Calculated properties

| Formula | Symmetry | System | Theory | Remark | Result |
|---|---|---|---|---|---|
| transformation of Si(OH)$_3$(OGe(OH)$_3$) into Ge(OH)$_3$(OOH) and Si(OH)$_4$ by reaction with H$_2$O$_2$ under aqueous conditions | - | un-ionized molecules at 1 M in pure water, without explicit solvation | r2SCAN-D4/SMD//B3LYP-D4 | checked against only a few measurements | reaction Gibbs energy Δ$_r$G at 25 °C 13.1 kJ mol⁻¹ |
| C$_6$F$_5$⁻ + CF$_3$⁺ ion-pair channel of gas-phase C$_7$F$_8$ under electron impact | - | parent molecule: octafluorotoluene | r2SCAN-D4//ωB97X-D3(BJ) | not checked against measurements | reaction threshold energy from thermochemistry at 0 K 10.42 eV |
| a-InGaO (In:Ga = 1:1) | - | Ga atom (bonded to 5 O; 3.47 Å from the defect) at an O vacancy (charge +2; the missing O was bonded to 3 In and 1 Ga; nearest metals Ga at 2.0 Å, In at 2.3 Å, In at 2.5 Å, In at 2.7 Å and In at 3.3 Å) | HSE06 on r2SCAN geometries | such values missed their lab check; a learned potential made the glass | ⁷¹Ga quadrupolar coupling constant C_Q 17.7 MHz |
| RhSi (rhodium monosilicide) | Pnma, orthorhombic | freestanding 0.43-nm-diameter nanowire oriented along the [100] direction, 6 atoms per unit cell, composition Rh$_3$Si$_3$ | r2SCAN | partly reconstructed from the ideal cut | mean bond-length relaxation (d$_{relaxed}$ − d$_{ideal}$)/d$_{ideal}$ from the ideal cut -1.0 %; greatest width of the nanowire between atomic centres 3.2 Å |
| a single Mo adatom at a B step (with a triangular microfacet) of Au(111) | - | - | transition-state theory on r2SCAN+rVV10 | this method missed its lab check on barriers; the adatom is metastable, as it's lower once it enters or rearranges the surface; only a scale, as the barrier is under 3 kT | per-path rate constant for adatom hopping on the terrace at 25 °C 6.4e+10 s⁻¹; per-path rate constant for adatom hopping on the terrace at 100 °C 1.2e+11 s⁻¹; per-path rate constant for adatom hopping on the terrace at 250 °C 2.3e+11 s⁻¹; per-path rate constant for adatom hopping on the terrace at 400 °C 3.3e+11 s⁻¹ |
| decomposition of adsorbed Al(CH$_3$)$_3$Cl to adsorbed Al(CH$_3$)$_2$Cl and adsorbed CH$_3$ on the Mo(111) surface | - | - | rev-vdW-DF2 | this method missed its lab check | forward barrier E$_a$,fwd, referenced to the adsorbed reactant 0.04 eV |
| H abstraction from adsorbed AlH$_3$(N(CH$_3$)$_3$), giving AlH$_2$(N(CH$_3$)$_3$)* + H*, on Rh(111) | - | - | harmonic transition-state theory on RPBE//rev-vdW-DF2 | it probably has a faster way to split | common logarithm of the rate constant of the back reaction in s⁻¹ per site, at 300 °C and unit coverages 12.3; log10 of the reaction probability per gas-surface collision at 300 °C 0.0 |
| electron-induced dipolar dissociation of gaseous InBrI into I⁻ and InBr⁺ | - | - | PBE0-D3(BJ)//ωB97X-D3(BJ) | not checked against measurements | reaction threshold energy from thermochemistry at 0 K 7.20 eV |
| L10 AuCu | P4/mmm, tetragonal | - | TASK | not checked against measurements; the lattice has imaginary phonons at 295 K in one or more functionals | total Fermi surface area, summed over both spins 38.9 Å⁻²; average Fermi velocity 13.5 ×10⁵ m/s; DOS at E$_F$ 0.261 states/(eV atom) |
| normal O site near the interface of an amorphous HfO$_2$ film on amorphous In$_2$O$_3$ | - | 4.2 Å into the amorphous In2O3 from interface 2, total charge +1, reaction: O-H → H on another O, sought towards the channel's middle | r2SCAN | one path at one site in one model; an end point may not be fully relaxed; may include a change elsewhere in the stack; the reactants have a lower arrangement; not checked against measurements | activation energy of the forward reaction 0.50 eV |
| a-InZnO (In:Zn = 1:1) | - | Zn atom (bonded to 4 O; 3.13 Å from the defect) at an O vacancy (charge +2; the missing O was bonded to 2 In and 1 Zn; nearest metals In at 2.1 Å, Zn at 2.2 Å, In at 2.3 Å, Zn at 2.9 Å and In at 2.9 Å) | r2SCAN | such values missed their lab check; a learned potential made the glass | C_Q (e²qQ/h) of ⁶⁷Zn 18.0 MHz; electric field gradient asymmetry parameter 0.71 |
| a-GaZnO (Ga:Zn = 1:1) | - | O atom (bonded to 1 Ga and 3 Zn; 3.15 Å from the defect) at an O vacancy (charge +2; the missing O was bonded to 1 Ga and 3 Zn; nearest metals Zn at 2.0 Å, Zn at 2.3 Å, Zn at 2.5 Å, Ga at 3.2 Å and Ga at 3.2 Å) | HSE06 on r2SCAN geometries | such values missed their lab check; a learned potential made the glass; includes a lasting rearrangement of the glass | C_Q (e²qQ/h) of ¹⁷O -2.44 MHz |
| HF adsorbed at the bare (010) face of α-MoO$_3$ | - | non-dissociative adsorption, θ = 0.77 nm⁻² | rev-vdW-DF2//r2SCAN+rVV10 | not checked against measurements | adsorption energy, negative when adsorption is favourable -0.19 eV |
| Al–Ti pair (neutral atoms, isolated) | - | lowest potential curve found, separated-atom asymptote set to zero | scalar-relativistic CCSD(T) | not checked against measurements; less sure, as one determinant describes the pair poorly | interaction energy at a separation of 0.8 Å 165.3 eV; interaction energy at a separation of 1.1 Å 46.30 eV |
| electron-induced dipolar dissociation of gaseous GaHBr into Br⁻ and GaH⁺ | - | - | ωB97M-V//ωB97X-D3(BJ) | not checked against measurements | reaction threshold energy from thermochemistry at 0 K 7.45 eV |
| polar o-Hf$_{0.5}$Zr$_{0.5}$O$_2$ with 6.25% of the cations replaced by Gd and 1.56% of the O sites left vacant as compensation | - | zero pressure, single Hf$_{15}$Zr$_{15}$Gd$_2$O$_{63}$ SQS realization, uniform (no nucleation or domain walls) switching through the tetragonal phase | LDA | the same calculation in r2SCAN+rVV10 missed its lab check; the tetragonal structure is distorted; real films switch at far lower fields | E$_c$ (intrinsic, max. path slope, forward) 9.6 MV/cm; intrinsic E$_c$ from the steepest slope of the path (backward) 7.2 MV/cm |
| reaction Ir(acac)(CO)2* → Ir(CO)2* + acac* on Ir(111) precovered with 1.2 acac per nm² | - | 1.61 nm² cell, acac: acetylacetonate | rev-vdW-DF2 | this method missed its lab check on clean surfaces' barriers; the saddle has no imaginary mode on a rigid slab; DFT didn't follow the whole path | forward barrier E$_a$,fwd, referenced to the adsorbed reactant 1.02 eV; energy of the activated complex relative to the reactant in the gas phase -1.73 eV; change in transition-state energy from the clean surface, with both energies relative to the gas 0.10 eV |
| MgAl2O4 spinel | Fd-3m | C on Al's site | HSE06 | a further charge may be stable; this method missed its lab check | highest thermodynamically stable charge state 1 e; lowest value of q among the stable charge states -1 e |
| a-SiO$_2$ with CH$_3$ bonded to surface Si at 4.1 groups/nm² | - | C atom (in C5H2F6O2; bonded to 3 F and C; one of 2 alike) of reacted hexafluoroacetylacetone (enol) (turned into C6H5F6O2 (with CH3 from the slab, on Si)), adsorbate coverage of 0.69 per nm² | HSE06 ΔSCF on r2SCAN+rVV10 geometries | not checked against measurements; one small patch, and a learned potential made the glass; other products may be lower | C 1s core-level shift with respect to the C atom of gaseous hexafluoroacetylacetone that is bonded to 3 F and C and lies 1.34, 1.34, 1.34 and 1.52 Å from its heavy neighbours -1.71 eV |
| O dangling bond (backed by three Hf) with added H near the interface of amorphous HfO2 on monolayer MoS2 | - | 2.0 Å deep in a-HfO$_2$, measured from interface 1 | r2SCAN+rVV10 | one site in one model; this method missed its lab check | equilibrium O-H bond length, charge state 0 0.973 Å; harmonic O-H stretch wavenumber, charge state 0 3634 1/cm; anharmonic O–H stretch-mode frequency at charge state 0 3445 1/cm; harmonic O–deuterium stretch wavenumber, q = 0 2646 1/cm; anharmonic stretch wavenumber of the O-D bond, charge 0 2545 1/cm |
| hydroxylated anatase TiO$_2$(001) with a terminal OH coverage of 4.7 per nm², in which 1.6 OH per nm² have been replaced by F | - | reaction OH(surface) + 1/2 F2(g) → F(surface) + 1/2 O2(g) + 1/2 H2(g), 1.28 nm² slab cell | r2SCAN+rVV10 | not checked against measurements; a rebuilt layer, which a real surface needn't reach | ΔE$_r$ averaged over coverage from 0 to this value -0.76 eV |
| interstitial Ru in amorphous HfAl$_2$O$_5$ | - | q = +1, midgap Fermi level, mean over the most stable site in each supercell | HSE06 on r2SCAN geometries | not checked against measurements; a learned potential made the glass; the glass settled further in some cells | solution energy relative to a free Ru atom -2.64 eV |
| Cs (caesium) | Fm$\bar{3}$m, cubic | after r2SCAN structural relaxation | HSE06 | - | G/A (ballistic) across (001) 0.233 ×10¹⁵ S/m²; G/A (ballistic) across (110) 0.242 ×10¹⁵ S/m²; G/A (ballistic) across (111) 0.235 ×10¹⁵ S/m² |
| pristine Ru(0001) against a methylated amorphous SiO$_2$ model of SiOCH bearing 2.8 Si-CH$_3$ and 1.4 OH groups per nm² | - | initial uptake of bis(ethylcyclopentadienyl)ruthenium after the inhibitor 1,2,4-triazole (100 Pa; a layer with a one-molecule gap in each cell wherever it stays), precursor partial pressure 10 Pa | transition-state theory on rev-vdW-DF2//r2SCAN+rVV10 (no better than guessing on published processes) | this method missed its lab check on sticking probabilities; first steps on ideal surfaces, not a film's selectivity; one patch of a glass that a learned potential made; the limits are for a further step that takes 1 s or no time; the slab may have a lower form; this approach missed its lab check on selectivity; uptake on Ru(0001) may be too high; uptake on SiOCH may be too high | lower limit of log_10[R$_{uptake}$(Ru(0001))/R$_{uptake}$(SiOCH)] at 150 °C 18.9; upper estimate of log10 of the uptake rate on Ru(0001) relative to SiOCH at 150 °C 21.9 |
| the aqueous conversion of [Pb(C2H6O7P2)(H2O)3] (roughly square pyramidal, singlet, ligand bound by 2 phosphoryl O, protonated at alcohol O and phosphoryl O ×2) to [Pb(C2H6O7P2)(H2O)] (trigonal pyramidal, singlet, ligand bound by 2 phosphoryl O, protonated at alcohol O and phosphoryl O ×2) | - | balanced by liquid water; ligand, in any protonation state: 1-hydroxyethane-1,1-diphosphonate | PBE0-D3(BJ)/SMD//B3LYP-D4 with no outer waters | not checked against measurements | standard ΔG at 25 °C -10.3 kJ mol⁻¹ |
| gaseous IrO2Cl2⁻ | - | anion of: dichlorodioxoiridium | ωB97M-V//ωB97X-D3(BJ) | - | spin multiplicity of the ground state 1 |
| gaseous CoF(CO)3 | - | name: tricarbonylfluorocobalt | ωB97M-V//ωB97X-D3(BJ) | a ground state's spin is unsure | spin multiplicity of the ground state 3 |
| fluorine incorporated interstitially at the coincidence phase boundary between (001)-oriented TiSi$_2$ in the C54 structure and Ti-terminated, (111)-oriented TiN | - | solute density one per 1.38 nm², 7:19 coincidence cell, 4.2° rotation, TiN strained by -3.1% and -3.6%, cell setting with a shortest and c longest | PBEsol | the same calculation in r2SCAN missed its lab check; an idealized interface, with no sites tried inside the TiN; the host has moments that may be an artifact; the interface was relaxed in a higher electronic state; the conductor would break within itself first | solute-induced change in the work of separation per solute atom in the Rice-Wang model, solute on the TiSi$_2$ side after fracture (negative = embrittling) -2.07 eV |
| non-crystalline In–Ga–Zn oxide with [In]:[Ga]:[Zn] = 2:1:1 | - | O atom (bonded to 2 In, 1 Ga and 1 Zn at 1.84 to 2.47 Å), defect-free quenched configuration #1 | r2SCAN with semicore states | such values missed their lab check; a learned potential made the glass | C_Q (e²qQ/h) of ¹⁷O 3.88 MHz |
| Si•(Si₂O) dangling bond near the SiO$_2$/Si$_{0.75}$Ge$_{0.25}$(001) interface with the Si$_{0.75}$Ge$_{0.25}$ held to the Si in-plane lattice | - | 0.7 Å into the Si0.75Ge0.25 from interface 2, total charge 0, reaction: Si-H + H′2 → Si-H′ + HH′ | RPBE | one path at one site in one model; the same calculation in HSE06 missed its lab check | E$_{IS}$ − [E(neutral passivated site) + E(H$_2$, gas)] 1.11 eV; E(TS) w.r.t. isolated passivated site (q = 0) + gas-phase H$_2$ 2.44 eV |
| CH3CHC adsorbed on Si-terminated Mo3Si(110) | - | - | rev-vdW-DF2 | - | minimum adsorbate–surface C–Si distance 1.86 Å; minimum adsorbate–surface C–Mo distance 2.15 Å; longest C-C bond length in the adsorbate 1.51 Å; d(C–H) in the adsorbate 1.10 Å |
| the gas-phase dissociative ionization e⁻ + LuF3 → LuF2 + F⁺ + 2 e⁻ | - | - | r2SCAN-D4//ωB97X-D3(BJ) | not checked against measurements | reaction threshold energy from thermochemistry at 0 K 23.95 eV |